Within DFT-r2SCAN, Sn₈Be₇MnSb₁₆ [I4̄] is found to have a net magnetic moment μ of 0.00 μ_B/atom.